DFT results

## Th₃P₂N₂ (space group No. 166)
DFT (r2SCAN) results
relative coherence contribution to the lattice thermal conductivity at 300 K (BTE, r2SCAN): 1 %
κ_ph anisotropy ratio (max/min, 300 K, r2SCAN-BTE): 1.96
lowest directional κ_L at 300 K (r2SCAN, phonon BTE): 7.47 W/(m K)
average phonon linewidth-to-frequency ratio at 300 K from the Boltzmann transport equation with r2SCAN: 1.0 %
phonon thermal conductivity κ_ph in the direction where it is highest, from the Boltzmann equation with r2SCAN at 300 K: 14.66 W/(m K)
cutoff MFP giving half of the total lattice thermal conductivity at 300 K by the BTE with the r2SCAN meta-GGA: 66.0 nm

## Al2O3 (space group Pbcn)
DFT (r2SCAN) results
relative coherence contribution to the lattice thermal conductivity at 300 K (BTE, r2SCAN): 4 %
κ_ph anisotropy ratio (max/min, 300 K, r2SCAN-BTE): 1.20
proportion of heat-carrying phonon scattering due to four-phonon interactions in an r2SCAN BTE calculation at 300 K: 3 %

## arsenopyrite-type FeAsTe
DFT (r2SCAN) results
relative coherence contribution to the lattice thermal conductivity at 300 K (BTE, r2SCAN): 1 %
κ_ph anisotropy ratio (max/min, 300 K, r2SCAN-BTE): 1.29
lowest directional κ_L at 300 K (r2SCAN, phonon BTE): 15.15 W/(m K)
average phonon linewidth-to-frequency ratio at 300 K from the Boltzmann transport equation with r2SCAN: 0.3 %
phonon thermal conductivity κ_ph in the direction where it is highest, from the Boltzmann equation with r2SCAN at 300 K: 19.61 W/(m K)
cutoff MFP giving half of the total lattice thermal conductivity at 300 K by the BTE with the r2SCAN meta-GGA: 94.1 nm

## LiInRh₄O₈ (space group No. 216)
Boltzmann equation in r²SCAN results
relative coherence contribution to the lattice thermal conductivity at 300 K (BTE, r2SCAN): 1 %
r2SCAN BTE lattice thermal conductivity at 300 K, averaged over x, y and z: 29.84 W/(m K)
κ_ph anisotropy ratio (max/min, 300 K, r2SCAN-BTE): 1.00
lowest directional κ_L at 300 K (r2SCAN, phonon BTE): 29.84 W/(m K)
average phonon linewidth-to-frequency ratio at 300 K from the Boltzmann transport equation with r2SCAN: 0.7 %
r2SCAN lattice thermal conductivity at 300 K for a grain size of 20 nm: 6.1 W/(m K)

## LiLaO₂ (space group No. 14)
DFT (r2SCAN) results
relative coherence contribution to the lattice thermal conductivity at 300 K (BTE, r2SCAN): 21 %
κ_ph anisotropy ratio (max/min, 300 K, r2SCAN-BTE): 1.27
lowest directional κ_L at 300 K (r2SCAN, phonon BTE): 2.38 W/(m K)
average phonon linewidth-to-frequency ratio at 300 K from the Boltzmann transport equation with r2SCAN: 6.6 %
phonon thermal conductivity κ_ph in the direction where it is highest, from the Boltzmann equation with r2SCAN at 300 K: 3.04 W/(m K)
cutoff MFP giving half of the total lattice thermal conductivity at 300 K by the BTE with the r2SCAN meta-GGA: 18.4 nm

## LiCaGaF₆ (space group No. 163)
DFT (r2SCAN) results
relative coherence contribution to the lattice thermal conductivity at 300 K (BTE, r2SCAN): 16 %
κ_ph anisotropy ratio (max/min, 300 K, r2SCAN-BTE): 1.01
lowest directional κ_L at 300 K (r2SCAN, phonon BTE): 3.95 W/(m K)
average phonon linewidth-to-frequency ratio at 300 K from the Boltzmann transport equation with r2SCAN: 4.1 %
phonon thermal conductivity κ_ph in the direction where it is highest, from the Boltzmann equation with r2SCAN at 300 K: 3.98 W/(m K)
cutoff MFP giving half of the total lattice thermal conductivity at 300 K by the BTE with the r2SCAN meta-GGA: 20.3 nm

## Li3YAs2 (space group P-3m1)
Boltzmann equation in r²SCAN results
relative coherence contribution to the lattice thermal conductivity at 300 K (BTE, r2SCAN): 4 %
r2SCAN BTE lattice thermal conductivity at 300 K, averaged over x, y and z: 4.64 W/(m K)
κ_ph anisotropy ratio (max/min, 300 K, r2SCAN-BTE): 1.13
lowest directional κ_L at 300 K (r2SCAN, phonon BTE): 4.28 W/(m K)
average phonon linewidth-to-frequency ratio at 300 K from the Boltzmann transport equation with r2SCAN: 2.1 %
r2SCAN lattice thermal conductivity at 300 K for a grain size of 50 nm: 3.0 W/(m K)

## PtP2O7 (space group P21/c)
Boltzmann equation in r²SCAN results
relative coherence contribution to the lattice thermal conductivity at 300 K (BTE, r2SCAN): 5 %
r2SCAN BTE lattice thermal conductivity at 300 K, averaged over x, y and z: 7.80 W/(m K)
κ_ph anisotropy ratio (max/min, 300 K, r2SCAN-BTE): 1.52
lowest directional κ_L at 300 K (r2SCAN, phonon BTE): 6.64 W/(m K)
average phonon linewidth-to-frequency ratio at 300 K from the Boltzmann transport equation with r2SCAN: 1.3 %
r2SCAN lattice thermal conductivity at 300 K for a grain size of 20 nm: 2.3 W/(m K)

## K2NiF4-type Rb2MgF4 (space group I4/mmm)
DFT (r2SCAN) results
relative coherence contribution to the lattice thermal conductivity at 300 K (BTE, r2SCAN): 7 %
κ_ph anisotropy ratio (max/min, 300 K, r2SCAN-BTE): 1.80
lowest directional κ_L at 300 K (r2SCAN, phonon BTE): 2.25 W/(m K)
average phonon linewidth-to-frequency ratio at 300 K from the Boltzmann transport equation with r2SCAN: 3.3 %
phonon thermal conductivity κ_ph in the direction where it is highest, from the Boltzmann equation with r2SCAN at 300 K: 4.04 W/(m K)
cutoff MFP giving half of the total lattice thermal conductivity at 300 K by the BTE with the r2SCAN meta-GGA: 20.7 nm

## Na₂Zn₂O₃ (space group No. 14)
Boltzmann equation in r²SCAN results
relative coherence contribution to the lattice thermal conductivity at 300 K (BTE, r2SCAN): 25 %
r2SCAN BTE lattice thermal conductivity at 300 K, averaged over x, y and z: 2.14 W/(m K)

## La8O8Te3Se (space group P4/mmm)
DFT (r2SCAN) results
relative coherence contribution to the lattice thermal conductivity at 300 K (BTE, r2SCAN): 4 %
r2SCAN anisotropy ratio (max/min) of the lattice thermal conductivity κ_L at 300 K: 3.4
lowest directional κ_L at 300 K (r2SCAN): 2.25 W/(m K)
mode-averaged phonon linewidth normalized by frequency at 300 K with the r2SCAN meta-GGA: 1.9 %
phonon thermal conductivity κ_ph in the direction where it is highest, from the Boltzmann equation with r2SCAN at 300 K: 7.71 W/(m K)
cutoff MFP giving half of the total lattice thermal conductivity at 300 K by the BTE with the r2SCAN meta-GGA: 14.3 nm

## LiTaO₂ (space group No. 194)
DFT (r2SCAN) results
relative coherence contribution to the lattice thermal conductivity at 300 K (BTE, r2SCAN): 0.0 %
κ_ph anisotropy ratio (max/min, 300 K, r2SCAN-BTE): 4.46
lowest directional κ_L at 300 K (r2SCAN, phonon BTE): 8.23 W/(m K)
average phonon linewidth-to-frequency ratio at 300 K from the Boltzmann transport equation with r2SCAN: 1.7 %
phonon thermal conductivity κ_ph in the direction where it is highest, from the Boltzmann equation with r2SCAN at 300 K: 36.74 W/(m K)
cutoff MFP giving half of the total lattice thermal conductivity at 300 K by the BTE with the r2SCAN meta-GGA: 43.3 nm